Crystal	System	Method	Remark	Bond length Zr-H [Å]	Bond length Zr-N [Å]	Shortest bond length Zr-C [Å]	Longest bond length Zr-C [Å]	Bond length Zr-O (to the surface) [Å]	Height above the adsorbate-free surface's top heavy atom [Å]
SiO$_{2}$(101) (α-cristobalite, single SiOH: 4.9 nm⁻²)	Zr atom (in C7H12NZr; bonded to H, N and 5 C, and to O of the surface) of the adsorbed product of the step O-Zr(C5H5)(NMe2)2* → O-ZrH(C5H5)(NMe2)* + MeN=CH2 (earlier: ZrCp(NMe2)3 binds at O-H and loses NMe2 as HNMe2), coverage 0.61 × 10¹⁴ cm⁻²	r2SCAN+rVV10	the product may have lower forms	1.92	2.02	2.49	2.53	1.98	1.5